First-principles data

compound & space group & case & theory & remark & result \\
\hline
alpha-quartz GeO2 & P3121 & Au on Ge's site & DD-RSH-CAM & a further charge may be stable & lowest charge state that is stable -3 e \\
Si0.5Ge0.5(100)-(2×1), with one H on each dimer atom, then modified (added O: 6.5 per nm²) & - & recoil ejection of SiO from the surface, kick along the outward normal to the group SiO as a whole with ligands that it shared with its neighbours, which has 2 Si-Si, 1 Si-Ge and 1 O-Si bonds to the surface and whose Si lies 3.56 Å below the highest atom, 1.22 nm² cell at 0 K, one trajectory after a recoil of 11.18 eV & r²SCAN molecular dynamics & - & normal kinetic energy of SiO at 88.03 fs 1.95 eV; normal kinetic energy of SiO at 106.03 fs 1.56 eV; normal kinetic energy of SiO at 125.53 fs 1.23 eV; normal kinetic energy of SiO at 148.03 fs 1.07 eV; normal kinetic energy of SiO at 172.03 fs 1.04 eV \\
(001)-oriented polar orthorhombic ZrO$_2$ (space group Pca2_1) between short-circuited (0001)-oriented titanium electrodes & - & 8 cation planes thick, hcp Ti strained to fit the film, abrupt single-domain model, polarization counted from cubic fluorite & PBEsol on r²SCAN+rVV10 geometries & not checked against measurements; the film became distorted at an interface & internal electric field along the film normal (positive along the polarization) -1.7 MV/cm \\
Cu3Al & Pmmn & free-standing 1.16 nm thick (010) film, with the a axis shorter than b, 9 atomic layers, both faces Al/Cu-terminated, 300 K, current along [100] & DFT-r2SCAN & not checked against measurements & ballistic conductance per unit width G/W 13.7 G₀/nm; ballistic conductance per unit cross-sectional area 0.916 ×10¹⁵ S/m²; area-normalized ballistic conductance relative to bulk 0.871; conductivity ratio σ/σ$_{bulk}$ assuming equal, constant relaxation times 0.925 \\
amorphous indium-gallium oxide (1:1 In:Ga) & - & In atom (with a share of the trapped electrons; neighbours O at 2.17, 2.18, 2.19 and 2.30 Å; nearest metal In at 2.87 Å; 2.07 Å from the defect) at an O vacancy holding one H (charge -1; as H on metal; the missing O was bonded to 4 In; nearest metals In at 2.0 Å, In at 2.1 Å, In at 2.3 Å, In at 2.4 Å and In at 3.8 Å) & DFT-r2SCAN & a learned potential made the glass; it may ionize in a larger cell; metals trap two of the electrons, and in HSE06 such forms are almost never as stable as charge +1 & change in s-orbital occupation in the atomic sphere relative to the same atom in the defect-free structure 0.12 \\
the gas-phase dissociation V(O)Et3⁻ → VEt3 + O⁻ & - & - & ωB97M-V//ωB97X-D3(BJ) & not checked against measurements & E$_{diss}$ at 0 K 6.33 eV \\
diamond (C) & - & nitrogen interstitial defect, charge -1, C2v symmetry, local vibrational mode: the highest of 2, mainly a stretch of C-N & DFT-r2SCAN & - & kinetic energy distribution (KED) fraction for one carbon atom 1.27 Å from the defect's nitrogen 0.57; fraction of the mode's kinetic energy localized on the defect's N atom 0.41; angular deviation from ⟨100⟩ of the motion of the nitrogen atom in the defect 0 degrees \\
2H-MoTe2 & P63/mmc & interstitial Fe & r²SCAN+rVV10 with HSE06 band edges & a lower state may be missing; less sure for a partly filled d or f shell; a charge may not be stable & (0/−) defect level above the top of the valence band 1.16 eV; (0/−) defect level below the bottom of the conduction band 0.03 eV \\
P-3m1 hexagonal La$_2$O$_3$ (0001) film, free-standing, 4 cation layers & - & indexed on a 3.9 × 3.9 × 6.1 Å cell, 2×2 cell, with 3 NH3 taken up on each face per 53 Å² cell & one-shot HSE06 on r²SCAN+rVV10 orbitals and geometries & not checked against measurements; sensitive to the arrangement of H & Δ(E$_{vac}$ − E$_{VBM}$) relative to the bare film (bulk VBM, mean of the two faces) -1.81 eV \\
the aqueous conversion of [La(C2H3O2)2(H2O)5]⁺ (distorted capped square antiprismatic, singlet, ligand bound by 4 carboxyl O) to [La(C2H3O2)2(H2O)6]⁺ (capped square antiprismatic, singlet, ligand bound by 3 carboxyl O) & - & balanced by liquid water; ligand, in any protonation state: acetate & r²SCAN-D4/SMD//B3LYP-D4 with no outer waters & not checked against measurements & standard-state Gibbs free energy change (25 °C) 2.6 kJ mol⁻¹ \\
monoclinic HfO$_2$ & - & tantalum at the hafnium position next to scandium at the hafnium position, charge -1, spin 1/2, about C1 symmetry & PBEsol on HSE06 geometries & - & sum of Hf atomic spin populations 0.16 electrons; sum of O atomic spin populations 0.29 electrons; sum of Sc atomic spin populations 0.01 electrons; sum of Ta atomic spin populations 0.55 electrons \\
In$_2$O$_3$ in the amorphous phase & - & In atom (with a share of the trapped electrons; neighbours O at 2.15, 2.20, 2.22, 2.32 and 2.48 Å; nearest metal In at 2.82 Å; 3.98 Å from the defect) at interstitial H (charge -1; as a hydroxyl; nearest metals In at 2.5 Å, In at 2.6 Å, In at 2.7 Å, In at 2.8 Å and In at 2.9 Å) & LAK on r²SCAN geometries & such values missed their lab check, which had only other elements; a learned potential made the glass; it may ionize in a larger cell; metals trap two of the electrons, and in HSE06 such forms are almost never as stable as charge +1; includes a lasting rearrangement of the glass & C_Q (e²qQ/h) of ¹¹⁵In 301 MHz; η (EFG) 0.82 \\